LiMn15O32 [Fmmm] by r²SCAN+U → bulk modulus 217 GPa
LiAu3 [Pm-3m] by DFT (r2SCAN) → bulk modulus 114 GPa
SrAgGe [P63/mmc] by DFT (r2SCAN) → bulk modulus 50 GPa
LaRh6Si4 [P-6m2] by DFT (r2SCAN) → bulk modulus 211 GPa
K2Sr(SeO4)2 [R-3m] by DFT (r2SCAN) → bulk modulus 45 GPa
IrAu4Zn5 [P2/m] by DFT (r2SCAN) → bulk modulus 138 GPa
CrFeCoB4 [Imm2] by DFT (PBE) → bulk modulus 297 GPa
NbCoB2 [Pnma] by DFT (r2SCAN) → bulk modulus 276 GPa
Ag2HgP2 [Cmcm] by r²SCAN+rVV10 → bulk modulus 67 GPa
NbMoC2 [P63/mmc] by DFT (PBE) → bulk modulus 319 GPa
divanadium pentoxide [C2/m] by r²SCAN+rVV10 → bulk modulus 59 GPa; vs experiment: V2O5 (Pmmn): bulk modulus 50 GPa
Cs2HgSnPo4 [C222] by r²SCAN+rVV10 → bulk modulus 22 GPa
Rb3(SO4)F [P-43m] by DFT (r2SCAN) → bulk modulus 31 GPa
CaAl2Si2 [P-3m1] by DFT (r2SCAN) → bulk modulus 67 GPa
Zr3Rh [I-42m] by DFT (r2SCAN) → bulk modulus 116 GPa
NiAs2O6 [P-31m] by DFT (r2SCAN) → bulk modulus 177 GPa